Computed values

Hf5S3Se5Te2 (space group P3m1), neutral selenium interstitial, 45-atom cell by r2SCAN+D3(BJ) → electronic DOS in a window of about ±0.4 eV centered on the Fermi energy 0.240 states/eV per atom
Mg6RhIn2 (space group P31m) by r2SCAN-L (remark: doubtful) → electronic DOS in a window of about ±0.4 eV centered on the Fermi energy 0.378 states/eV per atom
Y2IrPt3Al4 (space group P-4m2) by DFT-r2SCAN → electronic DOS in a window of about ±0.4 eV centered on the Fermi energy 0.509 states/eV per atom
SrGa6 (space group P4/mmm), neutral boron interstitial, 28-atom cell by DFT-PBEsol → electronic DOS in a window of about ±0.4 eV centered on the Fermi energy 0.321 states/eV per atom